Simulation summary

1. Mg7ZnO8 in P2/m, -1.5% biaxial strain in the (010) plane: rigid-ion Morse (force field) V/N 9.3 Å3/atom
2. SiC in P-6m2, +2% uniaxial strain along [1-100]: r2SCAN+rVV10 me* 0.41 m₀; vs experiment: unstrained SiC (alpha, wurtzite, P63mc): electron mass = 0.6 m_e (300 K)
3. In₄TeSeS₂ in P3m1, No. 156: SevenNet-0+D3(BJ) (machine-learned potential) V/N 28.7 Å3/atom
4. InGaPAs in R3m: HSE06 hybrid DFT calculated band gap 1.15 eV